Calculated properties

Formula & Symmetry & System & Theory & Remark & Electron effective mass [m_0] \\
\hline
tetragonal Ga3BP4 & I-42m & 12 GPa & PBEsol+D3(BJ) & - & 0.32 \\
cubic He & Fm-3m & 4 GPa & r²SCAN+rVV10 & - & 0.83 \\
triclinic C14H4S12 & P-1 & - & HSE06+D3(BJ) & - & 2.51 \\
rhombohedral Ga3VO7 & R3m & - & r2SCAN & doubtful & 5.16 \\